Calculated properties

HSEsol gives CsGe2I6K (R3m) a calculated VBM–CBM gap of 1.4 eV.
PBE predicts that the (11-20) surface of Mg (R-3m) (9.6 Å film) has an avg. NN distance rNN of 3.140 Å, a separation of the film's two opposite outermost atomic planes of 7.969 Å and a minimum interatomic distance of 3.115 Å.
HSE06@PBE predicts that a (110)-oriented surface of 3C-silicon carbide (10.8 Å thick hydrogen-passivated film) has a CBM depth below vacuum of 2.9 eV.
PBEsol gives an indium-on-germanium substitution in CGeSi4 (P3m1) (1 in every 4, with -2% equibiaxial strain parallel to (0001) in the ordered crystal's frame) a mean density of states in a window of roughly ±0.4 eV centred on EF of 0.206 states/eV per atom.
PBEsol predicts that Fe substituting for Ga in GaAs (P3m1) (1 in 18) has an a-axis lattice constant of 4.003 Å, a lattice constant c of 6.594 Å, an average distance from the dopant site to its 4 nearest neighbors of 2.372 Å and a relative change in volume per atom of -0.541 %.
PBEsol gives a (0001)-oriented surface of Ru (ruthenium metal) (t_film = 8.6 Å) a workfunction of 5.1 eV. In experiments on the (0001) surface of Ru (P63/mmc), the work function is 5.52 eV (single crystal, (0001) face, photoemission).
r2SCAN gives a neutral cobalt-on-aluminum antisite defect in Al3Co4Fe (Im-3m) (32-atom simulation cell) a mean density of states in a window of roughly ±0.4 eV centred on EF of 0.356 states/eV per atom, a spin polarization near EF of 25.47 %, a net magnetic moment of the simulation cell (spin only) of 26.01 μ_B and a maximum site-projected spin moment of 2.874 μ_B.
PBE+D3 gives GeLi4N4O4Sn3 (P1) an electron effective mass of 0.32 m₀.
PBE predicts that a (100)-oriented surface of PbFCl-type BaFI (t_film = 13.8 Å) has a surface formation energy of 0.4 J/m2.
PBEsol predicts that a neutral vacant iridium site in Al4CoCu2Ir (Cmm2) (32-atom simulation cell) has an average outward breathing displacement of the defect's nearest neighbours of -0.022 Å and a maximum host-atom displacement Δr_max of 0.095 Å.
PBE predicts that a (110)-oriented surface of InSb (indium(III) antimonide) (t_film = 14.1 Å) has a surface formation energy of 0.4 J/m2.
PBE gives a neutral vacant arsenic site in chalcopyrite zinc silicon arsenide (I-42d) (32-atom simulation cell) a net magnetic moment of the simulation cell (spin only) of 0.923 μ_B and a maximum site-projected spin moment of 0.095 μ_B.
HSE06@PBE gives Cs2SnCl6 (Fm-3m) a calculated energy gap between occupied and unoccupied states of 3.871 eV.
r2SCAN+D4 gives SrH2 (strontium hydride) (Fm-3m) a calculated minimum direct energy gap of 3.298 eV.
r2SCAN predicts that a tantalum-on-lead substitution in Ba2HfO6Pb (Fm-3m) (site fraction 1/4) has a substitutional energy of -6.6 eV.
PBE gives a (100)-oriented surface of orthorhombic copper germanium selenide (Imm2) (t_film = 8.1 Å) (remark: doubtful) a mean density of states in a window of roughly ±0.2 eV centred on EF of 0.152 states/eV per atom.